DFT results

According to r2SCAN, a defect pair of sulfur substituting for nitrogen and magnesium substituting for aluminum in AlN (charge state 0) has a Bader charge of N (mean over 3 atoms 2.4 Å from the defect's centre) of -2.36 e, a Bader charge of Al (mean over 3 atoms 2.8 Å from the defect's centre) of 2.38 e, a Bader charge of Al (mean over 2 atoms 3.2 Å from the defect's centre) of 2.40 e, a Bader charge of N (one atom 3.4 Å from the defect's centre) of -2.40 e, a Bader charge of N (one atom 3.7 Å from the defect's centre) of -2.42 e and a Bader charge of Al (mean over 3 atoms 3.7 Å from the defect's centre) of 2.40 e.

According to r2SCAN, sodium diffusion by exchange with a vacancy in Ti₂AlN in P6₃/mmc (substitutional on the Al site, paired with V_Al) (remark: this method missed its lab check; diffusion in real samples may be far faster) has an activation energy of diffusion with equilibrium vacancies (against bulk Al) of 4.02 eV.

According to r2SCAN, a Ga vacancy with added 2 H near the interface of Al2O3 on GaN(0001) (3.4 Å into the GaN from interface 1, the Ga face, (0001), of GaN against Al2O3) (remark: one site in one model; the defect moves or rebonds away from this site; includes a wider rearrangement of the stack; not checked against measurements) has a binding energy (positive if bound) relative to 2 separate atoms of interstitial H 5.1 Å into the GaN (Fermi level at the VBM of GaN) of 2.46 eV and a binding energy (positive if bound) relative to 2 separate atoms of interstitial H 5.1 Å into the GaN (Fermi level at mid-gap of GaN) of 6.99 eV.

According to PBEsol on HSE06 geometries, a defect pair of yttrium substituting for aluminum and carbon substituting for aluminum in alpha-Al₂O₃ (charge +2, spin 1/2, about C1 symmetry, nucleus: Al with 5 O at 1.80 to 1.95 Å, 1.85 Å from the atom with the most spin) has a quadrupole coupling eQVzz/h of ²⁷Al of 6.25 MHz and a net spin on the atom (in its Voronoi cell) of -0.002 electrons.

According to r2SCAN, a defect pair of magnesium substituting for silicon and boron substituting for silicon in alpha-quartz SiO₂ in P3₂21 (ground-state structure at each charge state q) (remark: not checked against measurements) has a transition level above valence band (-1/-2) of 2.38 eV, a pressure coefficient of the transition level's height above the valence band (-1/-2) of -78 meV/GPa and a pressure coefficient of the transition level's depth below the conduction band (-1/-2) of 171 meV/GPa.

At the r2SCAN level, NbAl₃ in I4/mmm (D0₂₂ structure, uniaxial compression along [100], other stresses relaxed) shows a volume change (at 0.8% compressive strain) of -0.4 %, a volume change (at 2% compressive strain) of -1.0 %, a volume change (at 4% compressive strain) of -2.0 %, a volume change (at 6% compressive strain) of -2.9 %, a volume change (at 8% compressive strain) of -3.6 % and a volume change (at 10% compressive strain) of -4.1 %.

According to PBEsol, (Y,W)-codoped Hf₀.₅Zr₀.₅O₂ in the non-polar Pbcn phase, with Y on 6.25% and W on 3.12% of cation sites (σ = 0, single SQS configuration, Zr₁₅Hf₁₄Y₂WO₆₄) (remark: not checked against measurements) has a shortest edge of the pseudocubic cell of 4.962 Å, a middle edge of the pseudocubic cell of 5.209 Å and a longest edge of the pseudocubic cell of 5.704 Å.

According to r2SCAN, manganese substituting for silicon in Mo₃Si in Pm3̄n (remark: not checked against measurements) has a solution energy (against bulk Mn and bulk Si) of 1.40 eV.